Crystal; Case; Functional; Remark; Shortest Cl-Ru bond length between adsorbate and surface [Å]; Largest change in d(Si–Cl) from the free to the adsorbed molecule [Å]; Largest change in d(Si–H) from the free to the adsorbed molecule [Å]
SiH2Cl2 adsorbed on bare Ru(10-10); coverage 1.09 per nm², intact; r²SCAN+rVV10; at best metastable, as a reacted form is lower in r2SCAN+rVV10; 2.55; 0.029; 0.003